* Sn<sub>5</sub>GeSi<sub>3</sub>C in Cm, -3% biaxial strain in the (001) plane: SOGGA DOS near E<sub>F</sub> (about ±0.2 eV) 0.077 states/eV per atom, strain energy per atom 16.37 meV/atom, mean in-plane stress (negative in compression) -3.615 GPa
* TaGe in Fm-3m: r²SCAN-L DOS near E<sub>F</sub> (about ±0.2 eV) 0.623 states/eV per atom, average v<sub>F</sub> 5.821 10⁵ m/s
* TiNbVW in F-43m, +1.5% biaxial strain in the (001) plane: hybrid DFT (HSE06) DOS near E<sub>F</sub> (about ±0.2 eV) 1.292 states/eV per atom, average v<sub>F</sub> 4.524 10⁵ m/s, strain energy per atom 2.885 meV/atom, mean in-plane stress (negative in compression) 2.347 GPa
* TaNi6Cd in P4/mmm: DFT (r2SCAN) DOS near E<sub>F</sub> (about ±0.2 eV) 0.844 states/eV per atom